Simulation summary

BiScSe₃ (space group P2₁/m), calculated at 300 K; r²SCAN+rVV10; lattice thermal conductivity 2.0 W/m·K; isotopically pure κph 2.0 W/m·K; κ_lat (grain size 100 nm) 1.3 W/m·K; lattice thermal diffusivity 1.4 mm²/s; isochoric heat capacity per unit volume 1.45 MJ/(m³ K); heat-capacity-weighted anharmonic phonon linewidth as a percentage of frequency 2.6
KFeCl3 (space group Pnma), at 300 K; r²SCAN+U; lattice thermal conductivity 1.1 W/m·K; isotopically pure κph 1.1 W/m·K; κ_lat (grain size 100 nm) 0.99 W/m·K; lattice thermal diffusivity 0.68 mm²/s; isochoric heat capacity per unit volume 1.65 MJ/(m³ K); heat-capacity-weighted anharmonic phonon linewidth as a percentage of frequency 4.6
SrMg₂P₂ (space group P-3m1), calculated at 600 K; r²SCAN; lattice thermal conductivity 3.6 W/m·K; isotopically pure κph 3.6 W/m·K; κ_lat (grain size 100 nm) 2.6 W/m·K; lattice thermal diffusivity 2.1 mm²/s; isochoric heat capacity per unit volume 1.74 MJ/(m³ K); heat-capacity-weighted anharmonic phonon linewidth as a percentage of frequency 2.5
KGa₃ (space group I-4m2), calculated at 600 K; r²SCAN; lattice thermal conductivity 0.75 W/m·K; isotopically pure κph 0.75 W/m·K; κ_lat (grain size 100 nm) 0.66 W/m·K; lattice thermal diffusivity 0.44 mm²/s; isochoric heat capacity per unit volume 1.72 MJ/(m³ K); heat-capacity-weighted anharmonic phonon linewidth as a percentage of frequency 6.6
Y3AuO6 (space group P-1), at 600 K; r²SCAN; a-axis lattice thermal conductivity 4.7 W/m·K; b-direction phonon thermal conductivity kph 5.1 W/m·K; lattice thermal conductivity along the c axis 3.7 W/m·K
Ba₂OTe (space group Cmcm), calculated at 300 K; r²SCAN+rVV10; a-axis lattice thermal conductivity 1.9 W/m·K; b-direction phonon thermal conductivity kph 1.3 W/m·K; lattice thermal conductivity along the c axis 1.2 W/m·K
Sc₂C (discandium carbide) (space group P-3m1), calculated at 300 K; r²SCAN (remark: metallic, and in good metals electrons carry most of the heat; the lattice part leaves out scattering by electrons, so may be too high); a-axis lattice thermal conductivity 36 W/m·K; b-direction phonon thermal conductivity kph 36 W/m·K; lattice thermal conductivity along the c axis 12 W/m·K
TiSn(PO₄)₂ (space group P2₁/m), calculated at 300 K; r²SCAN; lattice thermal conductivity 2.9 W/m·K; isotopically pure κph 2.9 W/m·K; κ_lat (grain size 100 nm) 2.3 W/m·K; lattice thermal diffusivity 1.4 mm²/s; isochoric heat capacity per unit volume 2.04 MJ/(m³ K); heat-capacity-weighted anharmonic phonon linewidth as a percentage of frequency 2.4